Computed values

Calculations on chalcopyrite cadmium silicon arsenide (-2.25% biaxial strain in the (100) plane) with HSE06 yield a calculated Eg (direct) of 1.590 eV, a direction-averaged hole mass mh (harmonic mean) of 0.188 m_0, an energy relative to the unstrained structure of 8.485 meV/atom and an average in-plane normal stress (+ tensile, − compressive) of -2.462 GPa. Experiment gives unstrained CdSiAs2 (chalcopyrite, I-42d) a band gap of 1.51 eV.

Calculations on AuAlSe2 (I-42d) with r²SCAN yield an average volume per atom of 24.2 Å³ per atom.

Calculations on Fe₆CoPt₂Ni (P4mm) with r²SCAN yield an average volume per atom of 12.5 Å³ per atom.

With PBEsol, we obtain for Ru₂BiO₆ (P3̄1m) a G_Hill of 55.32 GPa, a Young's modulus E in the Hill approximation of 146.6 GPa, an elastic stiffness c11 of 250.3 GPa, an elastic stiffness c12 of 138.2 GPa, an elastic stiffness c13 of 111.0 GPa and an elastic stiffness c33 of 133.3 GPa.